Calculated properties

Crystal  Symmetry  Method  Result
Ge2Li6O7  No. 14  r2SCAN meta-GGA  46 component of the elastic stiffness tensor in Voigt notation 0.2 GPa
NiRuTi2  No. 123  r2SCAN meta-GGA  11 component of the elastic stiffness tensor in Voigt notation 302 GPa; 12 component of the elastic stiffness tensor in Voigt notation 123 GPa; 13 component of the elastic stiffness tensor in Voigt notation 146 GPa; 33 component of the elastic stiffness tensor in Voigt notation 307 GPa; 44 component of the elastic stiffness tensor in Voigt notation 83.8 GPa; 66 component of the elastic stiffness tensor in Voigt notation 55.9 GPa